amorphous InGaZnO4 cooled from the melt at 270 K/ps, Ga atom (bonded to 4 O; 3.90 Å from the defect) at interstitial H (charge -1; as a hydroxyl; nearest metals In at 2.6 Å, In at 2.7 Å, Ga at 2.8 Å, In at 2.8 Å and In at 3.0 Å) by r2SCAN meta-GGA (remark: not checked against measurements; a learned potential made the glass; metals trap two of the electrons, and in HSE06 such forms are almost never as stable as charge +1; includes a lasting rearrangement of the glass; without the cell's charged background, about 0.2 eV higher per unit of positive charge; with the core hole its sign may differ) → initial-state Ga 1s core-level binding energy shift relative to the Ga average in the defect-free film 0.12 eV, initial-state Ga 1s core-level binding energy shift relative to the same atom in the defect-free structure 0.19 eV
amorphous Ga2O3, Ga atom (with a share of the trapped electrons; neighbours O at 1.92, 1.94 and 1.97 Å; nearest metal Ga at 2.87 Å; 1.43 Å from the defect) at an O vacancy (charge 0; the missing O was bonded to 4 Ga; nearest metals Ga at 1.4 Å, Ga at 2.0 Å, Ga at 2.1 Å, Ga at 2.2 Å and Ga at 3.4 Å) by r2SCAN meta-GGA (remark: not checked against measurements; a learned potential made the glass; with the core hole its sign may differ) → initial-state Ga 1s core-level binding energy shift relative to the Ga average in the defect-free film -0.34 eV, initial-state Ga 1s core-level binding energy shift relative to the same atom in the defect-free structure -0.37 eV
amorphous indium gallium zinc oxide with an atomic ratio of In:Ga:Zn = 2:1:1, Ga atom (bonded to 5 O; 3.89 Å from the defect) at an O vacancy (charge +2; the missing O was bonded to 4 In; nearest metals In at 2.1 Å, In at 2.2 Å, In at 2.6 Å, In at 2.9 Å and In at 3.5 Å) by r2SCAN meta-GGA (remark: not checked against measurements; a learned potential made the glass; without the cell's charged background, about 0.2 eV higher per unit of positive charge; with the core hole its sign may differ) → initial-state Ga 1s core-level binding energy shift relative to the Ga average in the defect-free film -0.26 eV, initial-state Ga 1s core-level binding energy shift relative to the same atom in the defect-free structure 0.10 eV
amorphous indium gallium zinc oxide with an atomic ratio of In:Ga:Zn = 1:2:1, Ga atom (bonded to 4 O; 2.69 Å from the defect) at interstitial H (charge -1; as a hydroxyl; nearest metals Zn at 2.4 Å, Ga at 2.5 Å, Zn at 2.6 Å, Ga at 2.7 Å and Zn at 2.7 Å) by r2SCAN meta-GGA (remark: not checked against measurements; a learned potential made the glass; it may ionize in a larger cell; metals trap two of the electrons, and in HSE06 such forms are almost never as stable as charge +1; without the cell's charged background, about 0.2 eV higher per unit of positive charge; with the core hole its sign may differ) → initial-state Ga 1s core-level binding energy shift relative to the Ga average in the defect-free film -0.25 eV, initial-state Ga 1s core-level binding energy shift relative to the same atom in the defect-free structure 0.15 eV
amorphous indium gallium zinc oxide with an atomic ratio of In:Ga:Zn = 2:3:1, Ga atom (bonded to 4 O; 3.26 Å from the defect) at interstitial H (charge -1; as a hydroxyl; nearest metals Zn at 2.4 Å, In at 2.5 Å, In at 2.5 Å, In at 2.6 Å and In at 2.9 Å) by r2SCAN meta-GGA (remark: not checked against measurements; a learned potential made the glass; metals trap two of the electrons, and in HSE06 such forms are almost never as stable as charge +1; includes a lasting rearrangement of the glass; without the cell's charged background, about 0.2 eV higher per unit of positive charge; with the core hole its sign may differ) → initial-state Ga 1s core-level binding energy shift relative to the Ga average in the defect-free film 0.14 eV, initial-state Ga 1s core-level binding energy shift relative to the same atom in the defect-free structure 0.06 eV
a-GaZnO (Ga:Zn = 5:1), Ga atom (bonded to 4 O; 2.91 Å from the defect) at an O vacancy (charge +2; the missing O was bonded to 1 Ga and 2 Zn; nearest metals Ga at 2.3 Å, Zn at 2.9 Å, Ga at 2.9 Å, Zn at 2.9 Å and Ga at 3.3 Å) by r2SCAN meta-GGA (remark: not checked against measurements; a learned potential made the glass; without the cell's charged background, about 0.2 eV higher per unit of positive charge; with the core hole its sign may differ) → initial-state Ga 1s core-level binding energy shift relative to the Ga average in the defect-free film 0.47 eV, initial-state Ga 1s core-level binding energy shift relative to the same atom in the defect-free structure 0.16 eV
amorphous indium gallium zinc oxide with an atomic ratio of In:Ga:Zn = 4:1:1, Ga atom (bonded to 4 O; to 5 O without the defect; 1.70 Å from the defect) at an O vacancy (charge 0; the missing O was bonded to 2 In and 2 Ga; nearest metals Ga at 1.5 Å, Ga at 1.7 Å, In at 2.3 Å, In at 2.4 Å and Ga at 3.4 Å) by r2SCAN meta-GGA (remark: not checked against measurements; a learned potential made the glass; the structure isn't a minimum in HSE06; with the core hole its sign may differ) → initial-state Ga 1s core-level binding energy shift relative to the Ga average in the defect-free film 0.31 eV, initial-state Ga 1s core-level binding energy shift relative to the same atom in the defect-free structure 0.34 eV
amorphous indium gallium zinc oxide with an atomic ratio of In:Ga:Zn = 1:3:2, Ga atom (bonded to 4 O; 2.37 Å from the defect) at an O vacancy holding two H (charge +2; as one H on metal and a hydroxyl; the missing O was bonded to 2 In and 1 Ga; nearest metals Ga at 1.9 Å, In at 2.1 Å, In at 2.2 Å, Ga at 3.2 Å and Ga at 3.2 Å) by r2SCAN meta-GGA (remark: not checked against measurements; a learned potential made the glass; without the cell's charged background, about 0.2 eV higher per unit of positive charge; with the core hole its sign may differ) → initial-state Ga 1s core-level binding energy shift relative to the Ga average in the defect-free film 0.01 eV, initial-state Ga 1s core-level binding energy shift relative to the same atom in the defect-free structure 0.53 eV
amorphous indium gallium zinc oxide with an atomic ratio of In:Ga:Zn = 3:2:1, Ga atom (bonded to 5 O; to 6 O without the defect; 2.83 Å from the defect) at interstitial H (charge -1; as H on metal; nearest metals Ga at 1.8 Å, In at 2.0 Å, Zn at 2.4 Å, In at 2.5 Å and Ga at 2.8 Å) by r2SCAN meta-GGA (remark: not checked against measurements; a learned potential made the glass; usually not the lowest form at this charge; includes a lasting rearrangement of the glass; without the cell's charged background, about 0.2 eV higher per unit of positive charge; with the core hole its sign may differ) → initial-state Ga 1s core-level binding energy shift relative to the Ga average in the defect-free film 0.04 eV, initial-state Ga 1s core-level binding energy shift relative to the same atom in the defect-free structure 0.31 eV
amorphous indium gallium zinc oxide with an atomic ratio of In:Ga:Zn = 4:2:3, Ga atom (bonded to 4 O; 3.29 Å from the defect) at an O vacancy holding one H (charge -1; as H on metal; the missing O was bonded to 2 In and 2 Ga; nearest metals In at 1.5 Å, Zn at 1.7 Å, In at 2.3 Å, Ga at 2.8 Å and Ga at 3.7 Å) by r2SCAN meta-GGA (remark: not checked against measurements; a learned potential made the glass; metals trap two of the electrons, and in HSE06 such forms are almost never as stable as charge +1; without the cell's charged background, about 0.2 eV higher per unit of positive charge; with the core hole its sign may differ) → initial-state Ga 1s core-level binding energy shift relative to the Ga average in the defect-free film -0.27 eV, initial-state Ga 1s core-level binding energy shift relative to the same atom in the defect-free structure -0.06 eV
a-GaZnO (Ga:Zn = 1:2), Ga atom (bonded to 4 O; 3.74 Å from the defect) at interstitial H (charge -1; as a hydroxyl; nearest metals Ga at 2.3 Å, Zn at 2.4 Å, Ga at 2.7 Å, Ga at 2.8 Å and Zn at 2.9 Å) by r2SCAN meta-GGA (remark: not checked against measurements; a learned potential made the glass; metals trap two of the electrons, and in HSE06 such forms are almost never as stable as charge +1; without the cell's charged background, about 0.2 eV higher per unit of positive charge; with the core hole its sign may differ) → initial-state Ga 1s core-level binding energy shift relative to the Ga average in the defect-free film 0.13 eV, initial-state Ga 1s core-level binding energy shift relative to the same atom in the defect-free structure 0.23 eV
amorphous In-Ga oxide (In:Ga = 1:2), Ga atom (bonded to 4 O; to 5 O without the defect; 3.85 Å from the defect) at an O vacancy holding two H (charge 0; as two H on metals; the missing O was bonded to 1 In and 2 Ga; nearest metals Ga at 1.9 Å, In at 2.4 Å, In at 3.1 Å, Ga at 3.3 Å and Ga at 3.4 Å) by r2SCAN meta-GGA (remark: not checked against measurements; a learned potential made the glass; includes a lasting rearrangement of the glass; with the core hole its sign may differ) → initial-state Ga 1s core-level binding energy shift relative to the Ga average in the defect-free film 0.12 eV, initial-state Ga 1s core-level binding energy shift relative to the same atom in the defect-free structure 0.13 eV
amorphous In-Ga-Zn oxide (In:Ga:Zn = 1:3:6), Ga atom (bonded to 5 O; 3.55 Å from the defect) at interstitial H (charge +1; as a hydroxyl; nearest metals Zn at 2.5 Å, In at 2.5 Å, Zn at 2.8 Å, In at 2.8 Å and Zn at 2.8 Å) by r2SCAN meta-GGA (remark: not checked against measurements; a learned potential made the glass; without the cell's charged background, about 0.2 eV higher per unit of positive charge; with the core hole its sign may differ) → initial-state Ga 1s core-level binding energy shift relative to the Ga average in the defect-free film -0.47 eV, initial-state Ga 1s core-level binding energy shift relative to the same atom in the defect-free structure -0.05 eV
a-GaZnO (Ga:Zn = 1:5), Ga atom (bonded to 4 O; 3.31 Å from the defect) at an O vacancy (charge 0; the missing O was bonded to 4 Zn; nearest metals Zn at 1.4 Å, Zn at 1.9 Å, Zn at 1.9 Å, Ga at 3.3 Å and Zn at 3.5 Å) by r2SCAN meta-GGA (remark: not checked against measurements; a learned potential made the glass; with the core hole its sign may differ) → initial-state Ga 1s core-level binding energy shift relative to the Ga average in the defect-free film -0.37 eV, initial-state Ga 1s core-level binding energy shift relative to the same atom in the defect-free structure -0.06 eV
a-GaZnO (Ga:Zn = 2:1), Ga atom (neighbours O at 1.82, 1.84, 1.89 and 1.91 Å; nearest metal Ga at 3.24 Å; 2.31 Å from the defect) at interstitial H (charge +1; as a hydroxyl; nearest metals Ga at 2.2 Å, Ga at 2.3 Å, Ga at 2.6 Å, Ga at 2.8 Å and Ga at 3.4 Å) by r2SCAN meta-GGA (remark: not checked against measurements; a learned potential made the glass; without the cell's charged background, about 0.2 eV higher per unit of positive charge; with the core hole its sign may differ) → initial-state Ga 1s core-level binding energy shift relative to the Ga average in the defect-free film 0.07 eV, initial-state Ga 1s core-level binding energy shift relative to the same atom in the defect-free structure 0.38 eV
a-InGaO (In:Ga = 1:5), Ga atom (bonded to 4 O; 3.88 Å from the defect) at an O vacancy (charge 0; the missing O was bonded to 3 Ga; nearest metals Ga at 1.5 Å, Ga at 1.6 Å, Ga at 2.2 Å, Ga at 3.5 Å and Ga at 3.9 Å) by r2SCAN meta-GGA (remark: not checked against measurements; a learned potential made the glass; with the core hole its sign may differ) → initial-state Ga 1s core-level binding energy shift relative to the Ga average in the defect-free film -0.14 eV, initial-state Ga 1s core-level binding energy shift relative to the same atom in the defect-free structure -0.03 eV